Calculated properties

| Compound | Symmetry | Method | Volume [Å3/atom] |
|---|---|---|---|
| orthorhombic B4 Zr3 | Immm | SOGGA11 | 12.3 |